DFT results

r²SCAN+rVV10 predicts that AlCl3 adsorbed on aminated monoclinic HfO2(001), with 3.8 bridging NH2 and 3.8 bridging OH per nm² (coverage 0.95 per nm², intact) (remark: the surface is metastable, as it has a lower form) has a shortest bond from adsorbate Cl to surface Hf of 2.99 Å, a shortest bond from adsorbate Al to surface O of 1.79 Å, a shortest hydrogen bond (N-H···Cl, from the surface's H to the acceptor) of 2.25 Å and a largest change in Al-Cl bond length on adsorption of 0.128 Å.

r²SCAN on HSE06 geometries gives a pair made of Ge replacing In and N replacing O (Ge_{In}–N_{O}) in c-In2O3 (charge +1, spin 1/2, on the In site with 6 O at a mean 2.18 Å, about C1 symmetry, nucleus: In with 6 O at 2.12 to 2.29 Å, 4.06 Å from the atom with the most spin) (remark: this charge is never the stable one; the isotropic part lacks core polarization) an isotropic ¹¹⁵In hyperfine coupling a of -12.9 MHz and an axial ¹¹⁵In hyperfine coupling b (A∥ = a + 2b) of 0.19 MHz.

PBE0-D3(BJ) predicts that the gas-phase reaction GeMe3(nBu) → GeHMe3 + C4H8 (C4H8: 1-butene) (remark: not checked against measurements) has a reaction enthalpy at 298 K of 117.3 kJ/mol and a reaction entropy at 298 K and 1 bar of 161 J/(mol K).

HSE06 gives a pair made of N on a lattice site and an interstitial O atom (N_{Ge}–O_{i}) in diamond-cubic Ge (Fd-3m) (in its lowest form at each charge) a transition level above valence band (+1/0) of 0.17 eV, a pressure coefficient of the transition level's height above the valence band (+1/0) of 46 meV/GPa and a pressure coefficient of the transition level's depth below the conduction band (+1/0) of 5 meV/GPa.

ωB97M-V//ωB97X-D3(BJ) gives the gas-phase dissociative ionization e⁻ + ZrPhCl3 → ZrCl3⁺ + Ph + 2 e⁻ (remark: not checked against measurements) a thermochemical threshold energy at 0 K of 11.30 eV.

r²SCAN+rVV10 predicts that layered hexagonal (held flat) AlN with Gd on 4.17% of the cation sites (stress-free, one quasi-random Al46Gd2N48 cell) has a mean Bader charge of Al of 2.52 e, a mean Bader charge of Gd of 1.84 e and a mean Bader charge of N of -2.49 e.

ωB97M-V//ωB97X-D3(BJ) predicts that the oxo-transfer reaction PtCl2(CO) + N2O → PtOCl2(CO) + N2 in the gas phase (remark: this method missed its lab check on activation energies; strong spin-orbit coupling is left out) has a transition-state enthalpy at 298 K (relative to the separated reactants, triplet path, step 1 of 2) of 198.7 kJ/mol.

PBEsol predicts that randomly distributed C interstitials in cubic Ir (Fm-3m) (2.9 per 100 lattice sites) has a root-mean-square displacement of the atoms from their lattice sites of 0.05 Å, a largest principal strain against the perfect crystal at equal volume (in any cell, uncertain by up to 2 points) of 0.1 % and a mean number of Ir neighbors of an interstitial of 6.

r²SCAN+rVV10 gives one Ru atom on free-standing pristine monolayer 1T-HfS2 (where it lands) a Bader charge of Ru of 0.24 e, a Hirshfeld moment of Ru of 1.58 μB, a net spin moment of 2 μB, a shortest Ru-S distance of 2.32 Å and a shortest Ru-Hf distance of 2.89 Å.

ωB97M-V//ωB97X-D3(BJ) predicts that the gas-phase dissociative ionization e⁻ + SiEt(NMe2)3 → SiEt(NMe2)2 + NMe2⁺ + 2 e⁻ (remark: not checked against measurements; a ground state's spin is unsure; the ion is taken intact, though it has a lower isomer) has a thermochemical threshold energy at 0 K of 13.06 eV.

B3LYP-D4/C-PCM with no outer waters gives aqueous [Cd(C2H8N2)(H2O)4]²⁺ (octahedral, singlet, ligand bound by 2 amine N; ligand, in any protonation state: ethylenediamine) a O-H bond length of the most positive H of 0.971 Å, a zero-point energy of 549.3 kJ/mol and a coordination number of Cd of 6.

r²SCAN + T-matrix and Boltzmann transport predicts that S on P's site in zinc-blende GaP (F-43m) (charge +1, no free-carrier scattering, 1e20 defects/cm³, 300 K, relaxation-time approximation) (remark: this method missed its lab check on dopants that give free carriers; the defect's scattering is probably a little low) has a phonon frequency (below which 50% of the heat is carried) of 1.9 THz and a phonon mean free path (below which 50% of the heat is carried) of 770 nm.